{"formula": "Mg2Al4Si5O18", "sg": "Cccm", "case": "(111) surface, ending in half a plane of O over O and Mg", "xc": "r2SCAN", "occupied surface-state energy referenced to the valence band top [eV]": 1.34, "bulk CBM minus lowest unoccupied surface-state energy [eV]": 0.45, "isotropic part of the surface stress tensor (positive for tension) [N/m]": 1.9}
{"formula": "C2H4O6P2Sn2", "sg": "P2_1/c", "case": "(1 1 -1) facet, outermost layer Sn (out of SnC), subsurface O, O, a half-occupied layer of O, P, HO, Sn, H, H2PO2, C (out of SnC) and C", "xc": "r2SCAN+rVV10", "occupied surface-state energy referenced to the valence band top [eV]": 0.24, "bulk CBM minus lowest unoccupied surface-state energy [eV]": 1.09, "isotropic part of the surface stress tensor (positive for tension) [N/m]": 0.3}
{"formula": "C7H5LaO7S", "sg": "P-1", "case": "(1 -1 0) facet, outermost layer 2 H (out of 3 H), subsurface H (out of 3 H) and CHO2", "xc": "r2SCAN+rVV10", "occupied surface-state energy referenced to the valence band top [eV]": 0.30, "isotropic part of the surface stress tensor (positive for tension) [N/m]": 0.4}
{"formula": "anti-Ruddlesden–Popper As2Ca4O", "sg": "I4/mmm", "case": "(0 0 1) facet, outermost layer Ca, subsurface As", "xc": "r2SCAN", "occupied surface-state energy referenced to the valence band top [eV]": 0.17, "isotropic part of the surface stress tensor (positive for tension) [N/m]": 1.0}
{"formula": "NdSBr", "sg": "P21/c", "case": "(010) surface, ending in S over Br", "xc": "r2SCAN+rVV10", "remark": "4f levels left out", "occupied surface-state energy referenced to the valence band top [eV]": 0.42, "isotropic part of the surface stress tensor (positive for tension) [N/m]": -0.2}
{"formula": "TiGe2O6", "sg": "C2/c", "case": "(11-1) surface, ending in O over Ge", "xc": "r2SCAN", "occupied surface-state energy referenced to the valence band top [eV]": 0.35, "isotropic part of the surface stress tensor (positive for tension) [N/m]": 0.2}
{"formula": "NaCrF6", "sg": "Pnma", "case": "(101) surface, ending in 2 F (out of 3 F) over F, F (out of 3 F) and Cr", "xc": "r2SCAN+U", "occupied surface-state energy referenced to the valence band top [eV]": 0.40, "isotropic part of the surface stress tensor (positive for tension) [N/m]": 0.2}
{"formula": "weberite-type O7TaY3", "sg": "C222_1", "case": "(0 1 1) facet, outermost layer 2 O, subsurface O", "xc": "r2SCAN", "occupied surface-state energy referenced to the valence band top [eV]": 0.15, "isotropic part of the surface stress tensor (positive for tension) [N/m]": 3.2}
{"formula": "AlVO4", "sg": "C2/m", "case": "(001) surface, ending in 2 O over Al", "xc": "r2SCAN", "occupied surface-state energy referenced to the valence band top [eV]": 0.16, "isotropic part of the surface stress tensor (positive for tension) [N/m]": 4.3}
{"formula": "Na2Al2Si3O10·2H2O", "sg": "Fdd2", "case": "(010) surface, ending in H over AlO", "xc": "r2SCAN", "occupied surface-state energy referenced to the valence band top [eV]": 0.66, "isotropic part of the surface stress tensor (positive for tension) [N/m]": -0.4}
{"formula": "ordered Hf0.5Zr0.5O2", "sg": "I4_1/a", "case": "(1 1 4) facet, outermost layer a half-occupied layer of O, subsurface a half-occupied layer of O and HfZr", "xc": "r2SCAN", "occupied surface-state energy referenced to the valence band top [eV]": 1.06, "isotropic part of the surface stress tensor (positive for tension) [N/m]": 4.2}
{"formula": "LaFe3(BO3)4", "sg": "R32", "case": "(01-12) surface, ending in half a plane of O over FeB, half a plane of O and O", "xc": "r2SCAN+U", "occupied surface-state energy referenced to the valence band top [eV]": 0.37, "bulk CBM minus lowest unoccupied surface-state energy [eV]": 0.43, "isotropic part of the surface stress tensor (positive for tension) [N/m]": 1.6}
{"formula": "LiSm2OsO6", "sg": "P21/c", "case": "(011) surface, ending in half a plane of Li over O", "xc": "r2SCAN", "remark": "4f levels left out", "occupied surface-state energy referenced to the valence band top [eV]": 0.12, "isotropic part of the surface stress tensor (positive for tension) [N/m]": -0.2}
{"formula": "barium vanadium oxide (BaV3O8)", "sg": "P2_1/m", "case": "(1 0 0) facet, outermost layer 2 O, subsurface O", "xc": "r2SCAN+U", "occupied surface-state energy referenced to the valence band top [eV]": 0.61, "isotropic part of the surface stress tensor (positive for tension) [N/m]": 0.2}
{"formula": "C12H12Cl4Cu2N6", "sg": "C2/c", "case": "(1 1 -1) facet, outermost layer H (out of 3 H), subsurface 2 H (out of 3 H) and 2 H", "xc": "r2SCAN+rVV10", "occupied surface-state energy referenced to the valence band top [eV]": 0.17, "isotropic part of the surface stress tensor (positive for tension) [N/m]": 0.0}
{"formula": "rock-salt CsH", "sg": "Fm-3m", "case": "(111) surface, ending in half a plane of H over Cs", "xc": "r2SCAN+rVV10", "occupied surface-state energy referenced to the valence band top [eV]": 0.45, "isotropic part of the surface stress tensor (positive for tension) [N/m]": -0.3}